Computed values

According to B2GP-PLYP-D3(BJ)//ωB97X-D3(BJ), dissociative electron ionisation of an isolated PtF5 molecule giving neutral PtF4, F⁺ and 2 outgoing electrons (remark: not checked against measurements) has a thermochemical threshold energy at 0 K of 18.68 eV.
According to B2GP-PLYP-D3(BJ)//ωB97X-D3(BJ), the electron-induced heterolytic cleavage TiHCl → TiH⁺ + Cl⁻ in the gas phase (remark: not checked against measurements) has a thermochemical threshold energy at 0 K of 7.94 eV.
At the B2GP-PLYP-D3(BJ)//ωB97X-D3(BJ) level, the gas-phase ion-pair formation e⁻ + ReO2F2 → ReO2F⁺ + F⁻ + e⁻ (remark: not checked against measurements) shows a thermochemical threshold energy at 0 K of 11.00 eV.
At the r2SCAN-D4//ωB97X-D3(BJ) level, the gas-phase dissociative ionization e⁻ + MoSF → MoF + S⁺ + 2 e⁻ (remark: not checked against measurements) shows a thermochemical threshold energy at 0 K of 15.05 eV.
According to CCSD(T)//ωB97X-D3(BJ), the gas-phase DEA channel SiH3(NCO) + e⁻ → SiH3⁻ + NCO (remark: not checked against measurements) has a thermochemical threshold energy at 0 K of 3.59 eV.
According to B2GP-PLYP-D3(BJ)//ωB97X-D3(BJ), the gas-phase dissociative ionization e⁻ + W(NMe2) → W⁺ + NMe2 + 2 e⁻ (remark: not checked against measurements) has a thermochemical threshold energy at 0 K of 11.29 eV.
At the r2SCAN-D4//ωB97X-D3(BJ) level, the gas-phase dissociative ionization e⁻ + CHF=CH → CHFC + H⁺ + 2 e⁻ (parent molecule: 2-fluorovinyl radical) (remark: not checked against measurements) shows a thermochemical threshold energy at 0 K of 17.99 eV.
According to PBE0-D3(BJ)//ωB97X-D3(BJ), the gas-phase dissociative ionization e⁻ + AlMe3(NMe3) → AlMe3 + NMe3⁺ + 2 e⁻ (remark: not checked against measurements) has a thermochemical threshold energy at 0 K of 8.70 eV.
At the r2SCAN-D4//ωB97X-D3(BJ) level, the electron-induced heterolysis Hf(OH)4 → Hf(OH)3⁺ + OH⁻ in the gas phase (remark: not checked against measurements) shows a thermochemical threshold energy at 0 K of 10.34 eV.
According to r2SCAN-D4//ωB97X-D3(BJ), the gas-phase dissociative ionization e⁻ + Ru(allyl)I(CO)3 → Ru(allyl)I(CO)2 + CO⁺ + 2 e⁻ (remark: not checked against measurements) has a thermochemical threshold energy at 0 K of 15.33 eV.
At the CCSD(T)//ωB97X-D3(BJ) level, ion-pair dissociation of gaseous ClO into O⁺ and Cl⁻ by electron impact (remark: not checked against measurements) shows a thermochemical threshold energy at 0 K of 12.59 eV.
According to PBE0-D3(BJ)//ωB97X-D3(BJ), the gas-phase dissociative ionization e⁻ + InMe2(CH2tBu) → InMe(CH2tBu)⁺ + CH3 + 2 e⁻ (remark: not checked against measurements) has a thermochemical threshold energy at 0 K of 8.10 eV.
At the PBE0-D3(BJ)//ωB97X-D3(BJ) level, the gas-phase dissociative ionization e⁻ + MoCl5(NHMe) → MoCl4(NHMe)⁺ + Cl + 2 e⁻ (remark: not checked against measurements) shows a thermochemical threshold energy at 0 K of 9.97 eV.
At the ωB97M-V//ωB97X-D3(BJ) level, the gas-phase ion-pair formation e⁻ + PCl2(OtBu) → PCl2⁻ + OtBu⁺ (rearranged) + e⁻ (remark: not checked against measurements) shows a thermochemical threshold energy at 0 K of 7.93 eV.
At the B2GP-PLYP-D3(BJ)//ωB97X-D3(BJ) level, the gas-phase dissociative ionization e⁻ + ZnMe(OtBu) → Zn(OtBu)⁺ + CH3 + 2 e⁻ (remark: not checked against measurements) shows a thermochemical threshold energy at 0 K of 11.14 eV.
According to r2SCAN-D4//ωB97X-D3(BJ), the gas-phase dissociative electron attachment e⁻ + BiH → Bi⁻ + H (remark: not checked against measurements) has a thermochemical threshold energy at 0 K of 1.11 eV.
At the PBE0-D3(BJ)//ωB97X-D3(BJ) level, the gas-phase dissociative ionization e⁻ + Mo(cod)(CO)4 → Mo(CO)4 + cod⁺ + 2 e⁻ (cod: 1,5-cyclooctadiene) (remark: not checked against measurements) shows a thermochemical threshold energy at 0 K of 10.65 eV.
At the PBE0-D3(BJ)//ωB97X-D3(BJ) level, the gas-phase dissociative electron attachment e⁻ + SiF3(NH3) → SiF3⁻ + NH3 (remark: not checked against measurements) shows a thermochemical threshold energy at 0 K of -1.79 eV.
At the r2SCAN-D4//ωB97X-D3(BJ) level, the gas-phase dissociative ionization e⁻ + InMe(OSiH3) → InMe + SiH3O⁺ (rearranged) + 2 e⁻ (remark: not checked against measurements) shows a thermochemical threshold energy at 0 K of 9.20 eV.
At the ωB97M-V//ωB97X-D3(BJ) level, the formation of the PH3⁺/W(CO)5⁻ ion pair in electron collisions with free W(CO)5(PH3) molecules (remark: not checked against measurements) shows a thermochemical threshold energy at 0 K of 9.42 eV.
According to PBE0-D3(BJ)//ωB97X-D3(BJ), the gas-phase dissociative ionization e⁻ + AlMe3(AsH3) → AlMe2(AsH3) + CH3⁺ + 2 e⁻ (remark: not checked against measurements) has a thermochemical threshold energy at 0 K of 13.38 eV.
At the r2SCAN-D4//ωB97X-D3(BJ) level, the electron-induced heterolytic cleavage GaF3 → GaF2⁺ + F⁻ in the gas phase (remark: not checked against measurements) shows a thermochemical threshold energy at 0 K of 11.13 eV.
According to ωB97M-V//ωB97X-D3(BJ), the gas-phase electron–CHClI collision process yielding the CHCl⁺ fragment ion, a neutral I atom and 2 free electrons (remark: not checked against measurements) has a thermochemical threshold energy at 0 K of 11.39 eV.
At the B2GP-PLYP-D3(BJ)//ωB97X-D3(BJ) level, the gas-phase ion-pair formation e⁻ + SiCl2(OSiH3) → SiCl2⁻ + SiH3O⁺ (rearranged) + e⁻ (remark: not checked against measurements) shows a thermochemical threshold energy at 0 K of 8.85 eV.
According to CCSD(T)//ωB97X-D3(BJ), the gas-phase dissociative ionization e⁻ + Al(allyl)2 → Al(allyl)⁺ (rearranged) + allyl + 2 e⁻ (remark: not checked against measurements) has a thermochemical threshold energy at 0 K of 8.84 eV.
At the ωB97M-V//ωB97X-D3(BJ) level, the gas-phase dissociative ionization e⁻ + SiH2(SMe) → SiH2 + SMe⁺ + 2 e⁻ (remark: not checked against measurements) shows a thermochemical threshold energy at 0 K of 11.80 eV.
At the B2GP-PLYP-D3(BJ)//ωB97X-D3(BJ) level, the gas-phase dissociative electron attachment e⁻ + AsH(vinyl) → As(vinyl)⁻ + H (remark: not checked against measurements) shows a thermochemical threshold energy at 0 K of 1.81 eV.
At the ωB97M-V//ωB97X-D3(BJ) level, the gas-phase electron–NiOI collision process yielding the NiO⁺ fragment ion, a neutral I atom and 2 free electrons (remark: not checked against measurements) shows a thermochemical threshold energy at 0 K of 11.35 eV.
At the CCSD(T)//ωB97X-D3(BJ) level, dissociative ionization of gaseous GaH2(OH2) by electron impact to give GaH2 + H2O⁺ + 2 e⁻ (remark: not checked against measurements) shows a thermochemical threshold energy at 0 K of 12.91 eV.
At the CCSD(T)//ωB97X-D3(BJ) level, the gas-phase dissociative ionization e⁻ + GaMeCl2 → GaMeCl⁺ + Cl + 2 e⁻ (remark: not checked against measurements) shows a thermochemical threshold energy at 0 K of 11.40 eV.
At the ωB97M-V//ωB97X-D3(BJ) level, the formation of the SiH3⁺/GeH3⁻ ion pair in electron collisions with free GeH3(SiH3) molecules (remark: not checked against measurements) shows a thermochemical threshold energy at 0 K of 9.45 eV.
At the r2SCAN-D4//ωB97X-D3(BJ) level, Cl⁻ production by DEA to gas-phase RhCl4 with RhCl3 as the neutral fragment (remark: not checked against measurements; a ground state's spin is unsure) shows a thermochemical threshold energy at 0 K of -1.18 eV.